transition-state theory on r2SCAN-D4//PBE0-D3(BJ) predicts that the gas-phase reaction BH2(OEt) → BH2(OH) + C2H4 (remark: not checked against measurements) has a common logarithm of the unimolecular rate coefficient in the high-pressure limit (s⁻¹), 200 °C of -13.1, a common logarithm of the unimolecular rate coefficient in the high-pressure limit (s⁻¹), 300 °C of -8.4 and a common logarithm of the unimolecular rate coefficient in the high-pressure limit (s⁻¹), 400 °C of -5.1.
a collision-limit estimate on ωB97M(2)//PBE0-D3(BJ) gives the gas-phase reaction CuCp(N2) → CuCp + N2 (remark: not checked against measurements) a maximum possible log10 k∞ at 200 °C, k∞ in s⁻¹ of 2.9, a maximum possible log10 k∞ at 300 °C, k∞ in s⁻¹ of 5.4 and a maximum possible log10 k∞ at 400 °C, k∞ in s⁻¹ of 7.2.
TASK predicts that LiAg2Ge in Fm-3m (remark: not checked against measurements) has a resistivity–mean free path product, constant-λ approximation of 11.7 ×10⁻¹⁶ Ω m².
PBEsol on r2SCAN geometries gives lithium hopping between interstitial positions in titanium disilicide in Fddd (lattice parameters a < b < c) (remark: not checked against measurements) a diffusion barrier along [110] of 0.50 eV, a migration barrier in all three dimensions of 0.67 eV and a formation energy of the highest transition state for Li migration, referenced to bulk Li of 2.97 eV.